* Cs3Rb2AuBiSb in R3m, #160: PET-OMAD-S (machine-learned potential) bulk modulus K 14 GPa
* Cs2MgMnF6 in P4/mmm, #123: DFT-PBEsol bulk modulus K 71 GPa
* V5Ru2 in C2/m, #12: PET-OMAD-S (machine-learned potential) bulk modulus K 223 GPa
* AgIn3Sb2Te2 in P-4m2: DFT-PBEsol bulk modulus K 43 GPa
* Mg2SeCl2 in P-3m1, #164: r²SCAN+D3(BJ) bulk modulus K 33 GPa
* SrCa2Al in P4mm, #99: DFT-PBEsol bulk modulus K 23 GPa
* FrSnAs in P63mc: PET-MAD-S 1.6+D3(BJ) (machine-learned potential) bulk modulus K 29 GPa
* CoCu3Sn6 in P21/c: DFT-PBEsol bulk modulus K 82 GPa